{"compound": "solid Zr(C12H17)(C7H7) (C12H17 has SMILES C=C[CH-]C1=CCC2CC1C2(C)C, C7H7 has SMILES C1=CC=C[CH-]C=C1)", "system": "molecular crystal, space group P212121, 4 formula units per primitive cell, an ordered model of a disordered crystal", "method": "r²SCAN-D4//rev-vdW-DF2", "remark": "the same calculation in rev-vdW-DF2 missed its lab check on differences between like compounds", "sublimation energy at 0 K without ZPE [kJ/mol]": 107.9, "enthalpy of sublimation at 298 K, estimated as the static sublimation energy minus 2RT [kJ/mol]": 102.9, "static sublimation energy (D4 dispersion term only) [kJ/mol]": 71.0}
{"compound": "solid Zn(Me)2", "system": "molecular crystal, space group P21/c, 4 formula units per primitive cell", "method": "PBE0-D4//rev-vdW-DF2", "remark": "the same calculation in rev-vdW-DF2 missed its lab check on differences between like compounds", "sublimation energy at 0 K without ZPE [kJ/mol]": 44.4, "enthalpy of sublimation at 298 K [kJ/mol]": 39.0, "static sublimation energy (D4 dispersion term only) [kJ/mol]": 40.4}
{"compound": "solid Zr(C13H14Si)(NMe2)2 (C13H14Si has SMILES c1c[cH-]c([Si]2(c3cc[cH-]c3)CCC2)c1)", "system": "molecular crystal, sp. gr. P-1, Z(primitive) = 2", "method": "rev-vdW-DF2", "remark": "this method missed its lab check on differences between like compounds; this functional's sublimation energies depend on the pseudopotentials", "sublimation energy at 0 K without ZPE [kJ/mol]": 127.6, "enthalpy of sublimation at 298 K, estimated as the static sublimation energy minus 2RT [kJ/mol]": 122.7, "cohesive energy of the crystal relative to unrelaxed molecules [kJ/mol]": 131.7, "negative of the monomer deformation energy in the crystal (−E_def) [kJ/mol]": -4.0}
{"compound": "the sublimation Al2(C2H6NO)2(Et)4(s) → Al2(C2H6NO)2(Et)4(g) (C2H6NO has SMILES NCC[O-])", "system": "molecular crystal, space group P21/c, 2 formula units per primitive cell", "method": "r²SCAN-D4//rev-vdW-DF2", "remark": "the same calculation in rev-vdW-DF2 missed its lab check on differences between like compounds", "sublimation energy at 0 K without ZPE [kJ/mol]": 146.8, "enthalpy of sublimation at 298 K [kJ/mol]": 142.2, "static sublimation energy (D4 dispersion term only) [kJ/mol]": 71.0}
{"compound": "sublimation Zn2(C7H14NS2)4(s) → Zn2(C7H14NS2)4(g) (C7H14NS2 has SMILES CCCCCCNC(=S)[S-])", "system": "molecular crystal in the P-1 structure, primitive cell of 1 formula unit", "method": "PBE0-D4//rev-vdW-DF2", "remark": "the same calculation in rev-vdW-DF2 missed its lab check on differences between like compounds", "sublimation energy at 0 K without ZPE [kJ/mol]": 322.2, "enthalpy of sublimation at 298 K, estimated as the static sublimation energy minus 2RT [kJ/mol]": 317.3, "static sublimation energy (D4 dispersion term only) [kJ/mol]": 308.9}
{"compound": "solid Ir(C11H18P)(CO) (C11H18P has SMILES CCP(CC)CCc1cc[cH-]c1)", "system": "molecular crystal, space group Pna21, 4 formula units per primitive cell, hypothetical packing copied from the Rh analogue", "method": "r²SCAN-D4//rev-vdW-DF2", "remark": "the same calculation in rev-vdW-DF2 missed its lab check on differences between like compounds", "sublimation energy at 0 K without ZPE [kJ/mol]": 113.8, "enthalpy of sublimation at 298 K, estimated as the static sublimation energy minus 2RT [kJ/mol]": 108.9, "static sublimation energy (D4 dispersion term only) [kJ/mol]": 65.3}
{"compound": "the sublimation 1/2 Al2(NMe2)4(Me)2(s) → AlC5H15N2(g)", "system": "molecular crystal, space group P21/c, 4 formula units per primitive cell, hypothetical packing copied from the Ga analogue, an ordered model of a disordered crystal", "method": "PBE0-D4//rev-vdW-DF2", "remark": "the same calculation in rev-vdW-DF2 missed its lab check on differences between like compounds", "sublimation energy at 0 K without ZPE [kJ/mol]": 155.8, "enthalpy of sublimation at 298 K, estimated as the static sublimation energy minus 2RT [kJ/mol]": 150.8}
{"compound": "sublimation Mg2(thd)2(dmamp)2(s) → Mg2(thd)2(dmamp)2(g)", "system": "molecular crystal in the P-1 structure, primitive cell of 1 formula unit", "method": "r²SCAN+rVV10//rev-vdW-DF2", "remark": "the same calculation in rev-vdW-DF2 missed its lab check on differences between like compounds", "sublimation energy at 0 K without ZPE [kJ/mol]": 177.3, "enthalpy of sublimation at 298 K, estimated as the static sublimation energy minus 2RT [kJ/mol]": 172.3}